First-principles data

| formula | case | theory | remark | result |
|---|---|---|---|---|
| initial complex formed between Ti(NH2)Cl3 and NH3 in the gas phase before protolytic cleavage to Ti(NH2)2Cl2 and HCl | singlet spin state | PBE0-D3(BJ)//ωB97X-D3(BJ) | not checked against measurements | enthalpy at 298 K relative to the separated reactants -64.5 kJ/mol |
| pristine (110) facet of Ta | ordered monolayer of the alkyne C20H38 (R-C≡CH → RCC* + ½ H2, R = octadecyl), grafting density 5.21 molecules/nm², 2 per simulation cell | r²SCAN+rVV10 on rev-vdW-DF2 geometries | not checked against measurements | reaction energy per molecule (from the uncoated surface and the gas, negative if favourable) -5.70 eV; work function of the uncoated surface 5.00 eV |
| pristine W(110) slab | band of the symmetric C-H stretch of CH2 bonded to C and S (one mode per cell) at the reacting site after the step EtSH → SEt* + H* (EtSH dissociates at a bond to H), cell covering 1.1 square nanometres | r²SCAN+rVV10 | such values missed their lab check in r2SCAN+rVV10; the product may have lower forms | harmonic wavenumber 3041 cm-1; anharmonic wavenumber (Morse estimate) 2911 cm-1; harmonic wavenumber with D in place of H 2209 cm-1 |
| β-Si3N4(0001) with 6.0 Si-H and 6.0 NH per nm² | etch step (*N)2(*NH)SiH + HF(g) → (*N)2(*NH)SiF + H2(g) (HF replacing H), 1.50 nm² cell | r²SCAN+rVV10 | not checked against measurements | adsorption energy before reaction (negative if bound) -0.52 eV; reaction energy (from the separated reactants to the separated products) -1.62 eV; reaction energy (from the separated reactants to the adsorbed products, before desorption) -1.69 eV; desorption energy of the gaseous product 0.06 eV |
| gas-phase dissociation Mg(OH)(Me-amd)⁺ → Mg(Me-amd)⁺ + OH | Me-amd: N,N'-dimethylacetamidinato | ωB97M-V//ωB97X-D3(BJ) | not checked against measurements | dissociation energy at 0 K 3.06 eV |
| interstitial O near the interface of amorphous SiO2 on amorphous InGaZnO4 (model 2) | 1.9 Å into the amorphous SiO2 from interface 2, bonded to 1 O at charge +1, bonded to 1 In + 1 Si at charge -2 | hybrid DFT (HSE06) | one site in one model; this method missed its lab check | transition level above valence band of amorphous InGaZnO4 (+1/0) 1.40 eV; transition level below conduction band of amorphous InGaZnO4 (+1/0) 1.23 eV; transition level above valence band of amorphous SiO2 (+1/0) 2.23 eV; transition level below conduction band of amorphous SiO2 (+1/0) 5.24 eV |
| pristine Ru(0001) slab | band of the scissor of CH2 bonded to C and Zn (one mode per cell) at the reacting site after the step ZnEt2 → ZnEt* + Et*, cell covering 1.0 square nanometres | r²SCAN+rVV10 | not checked against measurements; the product may have lower forms | infrared intensity (per cell, field normal to the surface) 0.3 km/mol |
| a shorted capacitor of polar (Pca21) Hf0.5Zr0.5O2 (001) on Ti-ended TiN(111) and under Mo(110) | 8 cation planes thick, ordered alloy, rock-salt TiN and bcc Mo strained to fit the film, abrupt single-domain model, polarization counted from cubic fluorite, at the top electrode | PBEsol on r²SCAN+rVV10 geometries | the same calculation in r2SCAN+rVV10 missed its lab check; includes any change in the interface's bonding | change in the electron barrier on polarization switching (pointing away from the electrode minus toward it) -0.14 eV |